Computed values

Calculations on an O atom (bonded to 1 Ga and 3 Zn; 3.66 Å from the defect) at interstitial H (charge -1; as H on metal; nearest metals Zn at 1.6 Å, Zn at 1.7 Å, Ga at 3.0 Å, In at 3.1 Å and Zn at 3.1 Å) in InGaZnO$_{4}$ (amorphous, low density, 5.24 g/cm³) with r2SCAN (remark: not checked against measurements; a learned potential made the glass; usually not the lowest form at this charge; includes a lasting rearrangement of the glass; without the cell's charged background, about 0.2 eV higher per unit of positive charge; with the core hole its sign may differ) yield an initial-state O 1s binding-energy shift (relative to its element's mean in the defect-free film) of 0.35 eV and an initial-state O 1s binding-energy shift (relative to the same atom without the defect) of 0.08 eV. Calculations on an O atom (bonded to 1 In and 2 Ga; 3.56 Å from the defect) at interstitial H (charge -1; as H on metal; nearest metals Ga at 1.6 Å, Ga at 2.9 Å, Ga at 3.1 Å, In at 3.2 Å and In at 3.2 Å) in amorphous In-Ga-Zn-O (In:Ga:Zn = 1:4:1) with r2SCAN (remark: not checked against measurements; a learned potential made the glass; usually not the lowest form at this charge; includes a lasting rearrangement of the glass; without the cell's charged background, about 0.2 eV higher per unit of positive charge; with the core hole its sign may differ) yield an initial-state O 1s binding-energy shift (relative to its element's mean in the defect-free film) of -0.15 eV and an initial-state O 1s binding-energy shift (relative to the same atom without the defect) of -0.18 eV. With r2SCAN, we obtain for an O atom (bonded to 3 Ga; 3.14 Å from the defect) at an O vacancy (charge 0; the missing O was bonded to 3 Ga; nearest metals Ga at 1.3 Å, Ga at 1.8 Å, Ga at 1.9 Å, Ga at 3.2 Å and Ga at 3.4 Å) in a-Ga$_{2}$O$_{3}$ (remark: not checked against measurements; a learned potential made the glass; includes a lasting rearrangement of the glass; with the core hole its sign may differ) an initial-state O 1s binding-energy shift (relative to its element's mean in the defect-free film) of 0.12 eV and an initial-state O 1s binding-energy shift (relative to the same atom without the defect) of -0.02 eV. Calculations on an O atom (bonded to 1 In, 1 Ga and 1 Zn; 3.98 Å from the defect) at an O vacancy (charge 0; the missing O was bonded to 2 In and 2 Zn; nearest metals In at 1.8 Å, In at 2.2 Å, Zn at 2.4 Å, Zn at 3.0 Å and Zn at 3.4 Å) in amorphous In-Ga-Zn-O (In:Ga:Zn = 1:1:4) with r2SCAN (remark: not checked against measurements; a learned potential made the glass; it may ionize in a larger cell; with the core hole its sign may differ) yield an initial-state O 1s binding-energy shift (relative to its element's mean in the defect-free film) of -0.23 eV and an initial-state O 1s binding-energy shift (relative to the same atom without the defect) of 0.01 eV. Calculations on an O atom (bonded to 4 In; 2.95 Å from the defect) (the lower in shift of 2 such) at interstitial H (charge -1; as H on metal; nearest metals In at 1.8 Å, In at 1.9 Å, In at 2.8 Å, In at 2.9 Å and In at 3.5 Å) in a-In$_{2}$O$_{3}$ with r2SCAN (remark: not checked against measurements; a learned potential made the glass; usually not the lowest form at this charge; without the cell's charged background, about 0.2 eV higher per unit of positive charge; with the core hole its sign may differ) yield an initial-state O 1s binding-energy shift (relative to its element's mean in the defect-free film) of 0.02 eV and an initial-state O 1s binding-energy shift (relative to the same atom without the defect) of 0.05 eV. Calculations on an O atom (bonded to 3 In and 1 Ga; 2.90 Å from the defect) at interstitial H (charge -1; as H on metal; nearest metals In at 1.9 Å, In at 2.2 Å, In at 2.5 Å, In at 2.6 Å and Zn at 3.2 Å) in amorphous In-Ga-Zn-O (In:Ga:Zn = 4:1:1) with r2SCAN (remark: not checked against measurements; a learned potential made the glass; usually not the lowest form at this charge; includes a lasting rearrangement of the glass; without the cell's charged background, about 0.2 eV higher per unit of positive charge; with the core hole its sign may differ) yield an initial-state O 1s binding-energy shift (relative to its element's mean in the defect-free film) of 0.14 eV and an initial-state O 1s binding-energy shift (relative to the same atom without the defect) of 0.00 eV. Calculations on an O atom (bonded to 3 In; 2.71 Å from the defect) at an O vacancy (charge 0; the missing O was bonded to 4 In; nearest metals In at 1.9 Å, In at 2.1 Å, In at 2.3 Å, In at 3.0 Å and Ga at 3.2 Å) in amorphous indium-gallium oxide (3:1 In:Ga) with r2SCAN (remark: not checked against measurements; a learned potential made the glass; it may ionize in a larger cell; with the core hole its sign may differ) yield an initial-state O 1s binding-energy shift (relative to its element's mean in the defect-free film) of -0.33 eV and an initial-state O 1s binding-energy shift (relative to the same atom without the defect) of 0.15 eV. Calculations on an O atom (bonded to 2 In and 1 Ga; 3.53 Å from the defect) at interstitial H (charge -1; as a hydroxyl; nearest metals In at 2.5 Å, In at 2.6 Å, In at 2.8 Å, Zn at 2.8 Å and Ga at 3.0 Å) in amorphous In-Ga-Zn-O (In:Ga:Zn = 1:1:2) with r2SCAN (remark: not checked against measurements; a learned potential made the glass; metals trap two of the electrons, and in HSE06 such forms are almost never as stable as charge +1; includes a lasting rearrangement of the glass; without the cell's charged background, about 0.2 eV higher per unit of positive charge; with the core hole its sign may differ) yield an initial-state O 1s binding-energy shift (relative to its element's mean in the defect-free film) of 0.28 eV and an initial-state O 1s binding-energy shift (relative to the same atom without the defect) of 0.17 eV. Calculations on an O atom (bonded to 3 In and 1 Zn; 3.32 Å from the defect) at interstitial H (charge -1; as H on metal; nearest metals In at 1.7 Å, Ga at 2.9 Å, In at 3.0 Å, In at 3.4 Å and In at 3.4 Å) in amorphous In-Ga-Zn oxide (In:Ga:Zn = 3:1:2) with r2SCAN (remark: not checked against measurements; a learned potential made the glass; usually not the lowest form at this charge; without the cell's charged background, about 0.2 eV higher per unit of positive charge; with the core hole its sign may differ) yield an initial-state O 1s binding-energy shift (relative to its element's mean in the defect-free film) of 0.92 eV and an initial-state O 1s binding-energy shift (relative to the same atom without the defect) of 0.10 eV. With r2SCAN, we obtain for an O atom (bonded to 2 In and 1 Ga; 3.93 Å from the defect) at interstitial H (charge -1; as a hydroxyl; nearest metals Ga at 2.3 Å, In at 2.5 Å, In at 2.7 Å, In at 2.9 Å and Zn at 3.2 Å) in amorphous In-Ga-Zn-O (In:Ga:Zn = 2:2:1) (remark: not checked against measurements; a learned potential made the glass; metals trap two of the electrons, and in HSE06 such forms are almost never as stable as charge +1; without the cell's charged background, about 0.2 eV higher per unit of positive charge; with the core hole its sign may differ) an initial-state O 1s binding-energy shift (relative to its element's mean in the defect-free film) of -0.23 eV and an initial-state O 1s binding-energy shift (relative to the same atom without the defect) of -0.13 eV. Calculations on an O atom (bonded to 2 In and 1 Ga; 2.82 Å from the defect) at interstitial H (charge -1; as H on metal; nearest metals Ga at 1.7 Å, In at 2.3 Å, Ga at 2.5 Å, In at 2.8 Å and In at 3.1 Å) in amorphous In-Ga oxide (In:Ga = 1:5) with r2SCAN (remark: not checked against measurements; a learned potential made the glass; usually not the lowest form at this charge; without the cell's charged background, about 0.2 eV higher per unit of positive charge; with the core hole its sign may differ) yield an initial-state O 1s binding-energy shift (relative to its element's mean in the defect-free film) of -0.29 eV and an initial-state O 1s binding-energy shift (relative to the same atom without the defect) of 0.04 eV. With r2SCAN, we obtain for an O atom (bonded to 3 In and 1 Zn; 2.80 Å from the defect) at an O vacancy (charge +2; the missing O was bonded to 4 In; nearest metals In at 2.1 Å, In at 2.2 Å, In at 2.4 Å, In at 2.8 Å and In at 3.6 Å) in amorphous indium-zinc oxide (5:1 In:Zn) (remark: not checked against measurements; a learned potential made the glass; without the cell's charged background, about 0.2 eV higher per unit of positive charge; with the core hole its sign may differ) an initial-state O 1s binding-energy shift (relative to its element's mean in the defect-free film) of 0.02 eV and an initial-state O 1s binding-energy shift (relative to the same atom without the defect) of 0.16 eV.